| compound | space group | system | functional | remark | result |
|---|---|---|---|---|---|
| Al5 Nb1 Ti2 | Pmmm, No. 47 | - | PET-OMAD-S (machine-learned potential) | - | G_Hill 70.61 GPa; modulus of elasticity (Hill average) 175.3 GPa; Voigt-Reuss-Hill Poisson ratio ν_VRH 0.241; polycrystalline longitudinal sound velocity 6.975 km/s; isotropic aggregate V_S 4.072 km/s; Debye temperature Θ_D from the average sound velocity 536.2 K |
| N4 Ta1 Ti2 Zr1 | I4/mmm, No. 139 | - | PBEsol | - | elastic constant C33 686.1 GPa; elastic constant C44 133.2 GPa; Voigt-Reuss-Hill Poisson ratio ν_VRH 0.251; polycrystalline longitudinal sound velocity 7.986 km/s; isotropic aggregate V_S 4.602 km/s; Debye temperature Θ_D from the average sound velocity 699.5 K |
| Cd1 Ge1 K2 S4 | C2, No. 5 | at the lattice parameters of K2CdSnS4 | PET-OMAD-S+D3(BJ) (machine-learned potential) | - | frequency of the lowest Γ-point optical mode (negative values denote imaginary frequencies) 48.70 cm^-1 |
| Pd1 Pt7 Si4 | I-42m, No. 121 | - | PET-OMat-S (machine-learned potential) | without LO-TO splitting | maximum zone-center phonon frequency (no LO-TO splitting) 411 cm^-1 |
| Ta3 W2 Zr1 | P4/mmm, No. 123 | +3% strain applied along the [001] axis | r2SCAN | - | frequency of the lowest Γ-point optical mode (negative values denote imaginary frequencies) 58.35 cm^-1 |
| La5 Mg4 Y3 | I4/mmm, No. 139 | - | HSE06 | - | volume per atom 32.2 A^3/atom |
| β1-Cu3Al | - | - | PET-OMat-S (machine-learned potential) | without LO-TO splitting | maximum zone-center phonon frequency (no LO-TO splitting) 285 cm^-1 |
| Al2 Ga1 P1 Sb2 | P3m1, No. 156 | - | PBEsol | - | ΔE_f -0.14 eV per atom |
| CaMgPt2Al | I-4m2 | - | LDA | - | density of states within about 0.2 eV of the Fermi energy 0.396 states/eV per atom |
| S1 Se3 Sn1 Zr1 | P3m1, No. 156 | under 2 GPa pressure | HSE06+D3 | without LO-TO splitting | maximum zone-center phonon frequency (no LO-TO splitting) 325 cm^-1 |
| In1 Sb1 Sn1 | P3m1, No. 156 | at the lattice parameters of AuSnSb | PBEsol | doubtful | mean magnitude of the group velocity on the Fermi surface 9.607 10⁵ m/s |
| Ga4 Sb2 Sn1 Te1 | I-42m, No. 121 | under 4 GPa pressure | r2SCAN | without LO-TO splitting | maximum zone-center phonon frequency (no LO-TO splitting) 256 cm^-1 |